First-principles data

tungsten (110) (clean starting surface, added hydrogen coverage 1.2 nm⁻²), recoil ejection of W from the surface, θ = 0° kick along the outward normal to W, 11.1 eV, anchored by 10 W-W and 1 W-H bonds, 1.10 Å below the highest atom, 0.85 nm² cell, 0 K, single trajectory
functional: r2SCAN molecular dynamics
kinetic energy of the W along the normal (at 164.27 fs): 1.26 eV
kinetic energy of the W along the normal (at 211.48 fs): 0.85 eV
kinetic energy of the W along the normal (at 267.52 fs): 0.67 eV